First-principles data

When the reaction [C6H5N]H* + Ru(EtCp)2 → [C6H5N]Ru(EtCp)* + EtCpH (Ru(EtCp)2 = bis(ethylcyclopentadienyl)ruthenium) at a full inhibitor layer of aniline (bound by aniline → C6H6N* + H*; 1.4 per nm²) on dried amorphous SiO2, with strained, exposed Si and 1.4 free OH per nm² (1.45 nm² cell, gas at 10 Pa) is calculated with transition-state theory on optB88-vdW//r2SCAN+rVV10 (remark: not checked against measurements; one patch of a glass that a learned potential made; the slab has a lower form; with estimated vibrations), the Arrhenius Ea of the reaction from the adsorbed state at 250 °C is 2.83 eV, the log10 of the first-order rate constant for reaction of the adsorbed species, in s⁻¹, at 250 °C is -16.2, the common logarithm of the rate coefficient for the reverse process (per second) at 250 °C is 3.2, the Arrhenius-form activation energy for release of the gaseous product from the surface at 250 °C is 0.96 eV, the decadic logarithm of the rate constant for release of the gaseous product from the surface in s⁻¹ at 250 °C is 11.3 and the base-10 logarithm of the reactive sticking coefficient, 250 °C is -23.7.

We ran transition-state theory on r2SCAN+rVV10 on the reaction Ru(acac)2(CO)2 → Ru(acac)(CO)2* + acac* (Ru(acac)2(CO)2 = bis(acetylacetonato)dicarbonylruthenium) on wurtzite CoO(0001) with 5.7 bridging OH per nm² (a model of cobalt's native oxide) (1.40 nm² cell, gas at 10 Pa) (remark: this method missed its lab check on sticking probabilities; a lower path may exist; a lower, reacted state exists) and found that its Arrhenius Ea of the reaction from the adsorbed state at 250 °C is 1.09 eV, its log10 of the attempt frequency for reaction from the adsorbed state in s⁻¹ at 250 °C is 11.6, its log10 of the first-order rate constant for reaction of the adsorbed species, in s⁻¹, at 250 °C is 1.1, its common logarithm of the rate coefficient for the reverse process (per second) at 250 °C is -2.2 and its log10 of the forward rate per site in s⁻¹ at 250 °C, ignoring the reverse reaction is -4.4.

We ran transition-state theory on HSE06-D3(BJ)//r2SCAN+rVV10 on the reaction O-H* + HfCl4 → O-HfCl3* + HCl at a full inhibitor layer of 3-hexyne (bound by hexyne + H* → C6H11*; 2.7 per nm²) on amorphous WO3 with 4.1 OH/nm² (model of the native oxide on W) (1.46 nm² periodic slab, gas held at 10 Pa) (remark: not checked against measurements; from a constrained structure, not a true saddle; one patch of a glass that a learned potential made; the products lie above the transition state; with estimated vibrations) and found that its Arrhenius Ea of the reaction from the adsorbed state at 250 °C is 1.20 eV, its log10 of the first-order rate constant for reaction of the adsorbed species, in s⁻¹, at 250 °C is 1.5 and its base-10 logarithm of the reactive sticking coefficient, 250 °C is -10.8.

When the reaction NiCp2 → C10H9Ni* + H* (by C-H scission; NiCp2 = bis(cyclopentadienyl)nickel) at a full inhibitor layer of (dimethylamino)trimethylsilane (bound by SiMe3(NMe2) → SiC5H14N* + ½ H2; 1.9 per nm²), less one molecule per cell, on clean Ru(0001) surface (1.57 nm² periodic slab, gas held at 10 Pa) is calculated with transition-state theory on optB88-vdW//r2SCAN+rVV10 (remark: not checked against measurements; a higher saddle may lie on the way; with estimated vibrations), the Arrhenius Ea of the reaction from the adsorbed state at 250 °C is 1.08 eV, the log10 of the first-order rate constant for reaction of the adsorbed species, in s⁻¹, at 250 °C is 2.7, the common logarithm of the rate coefficient for the reverse process (per second) at 250 °C is -0.2 and the base-10 logarithm of the reactive sticking coefficient, 250 °C is 0.0.

We ran transition-state theory on rev-vdW-DF2//r2SCAN+rVV10 on the reaction RuCp2 → Ru(C5H5)* + C5H5* (RuCp2 = bis(cyclopentadienyl)ruthenium) on Al2O3 (amorphous, 7.2 surface F per nm²) (1.11 nm² periodic slab, gas held at 10 Pa) (remark: this method missed its lab check on sticking probabilities; a lower path may exist; a structure isn't fully relaxed; one patch of a glass that a learned potential made; the slab has a lower form) and found that its Arrhenius Ea of the reaction from the adsorbed state at 250 °C is 3.27 eV, its log10 of the first-order rate constant for reaction of the adsorbed species, in s⁻¹, at 250 °C is -19.2, its common logarithm of the rate coefficient for the reverse process (per second) at 250 °C is 9.1 and its log10 of the forward rate per site in s⁻¹ at 250 °C, ignoring the reverse reaction is -24.1.

We ran transition-state theory on optB88-vdW//r2SCAN+rVV10 on the reaction Hf(NMe2)4 → HfC8H24N4(H)* (in which the surface's O-H bond parts, with what it took from the surface in brackets; Hf(NMe2)4 = tetrakis(dimethylamido)hafnium) at a full inhibitor layer of 1-hexyne (bound by BuCCH + OH* → C6H9* + H2O; 5.0 per nm²), less one molecule per cell, on amorphous HfO2 surface with an OH density of 6.7 nm⁻² (1.19 nm² periodic slab, gas held at 10 Pa) (remark: not checked against measurements; from a constrained structure, not a true saddle; one patch of a glass that a learned potential made; the top may be a constrained point on the way into the layer; with estimated vibrations) and found that its Arrhenius Ea of the reaction from the adsorbed state at 250 °C is 0.56 eV, its log10 of the first-order rate constant for reaction of the adsorbed species, in s⁻¹, at 250 °C is 2.1, its common logarithm of the rate coefficient for the reverse process (per second) at 250 °C is 9.1 and its log10 of the forward rate per site in s⁻¹ at 250 °C, ignoring the reverse reaction is -3.0.

When the reaction WF6 → WF5* + F* at a full inhibitor layer of aniline (bound by aniline → C6H6N* + ½ H2; 2.7 per nm²), less one molecule per cell, on clean W(110) surface (1.48 nm² periodic slab, gas held at 10 Pa) is calculated with transition-state theory on rev-vdW-DF2//r2SCAN+rVV10 (remark: not checked against measurements; with estimated vibrations), the Arrhenius Ea of the reaction from the adsorbed state at 400 °C is 0.20 eV, the log10 of the first-order rate constant for reaction of the adsorbed species, in s⁻¹, at 400 °C is 11.7, the common logarithm of the rate coefficient for the reverse process (per second) at 400 °C is 11.0 and the log10 of the forward rate per site in s⁻¹ at 400 °C, ignoring the reverse reaction is 4.1.

When the reaction [C4H9S]* + HfCl4 → Cl* + [C4H9S]HfCl3 at a full inhibitor layer of butanethiol (bound by BuSH → C4H9S* + ½ H2; 5.9 per nm²) on clean Cu(100) surface (1.01 nm² periodic slab, gas held at 10 Pa) is calculated with transition-state theory on optB88-vdW//r2SCAN+rVV10 (remark: not checked against measurements; a higher saddle may lie on the way; from a constrained structure, not a true saddle; the true top may be higher; with estimated vibrations), the Arrhenius Ea of the reaction from the adsorbed state at 250 °C is 2.42 eV, the log10 of the first-order rate constant for reaction of the adsorbed species, in s⁻¹, at 250 °C is -10.3 and the base-10 logarithm of the reactive sticking coefficient, 250 °C is -23.5.